First-principles data

We ran r2SCAN+rVV10 on Ba₂P₇Cl (#11) and found that its electron density of states mass is 1.0 m_e, its effective density of conduction states at 300 K is 2.6e+19 per cm³, its distance to the next conduction band is 0.00 eV, its hole mass is 0.61 m_e, its hole density of states mass is 1.6 m_e and its effective density of valence states at 300 K is 5e+19 per cm³. We ran r2SCAN+rVV10 on RbYZnCl₆ (#163) and found that its electron density of states mass is 2.4 m_e, its effective density of conduction states at 300 K is 9.4e+19 per cm³, its distance to the next conduction band is 0.00 eV, its hole mass is 9.4 m_e, its hole density of states mass is 13 m_e and its effective density of valence states at 300 K is 1.1e+21 per cm³.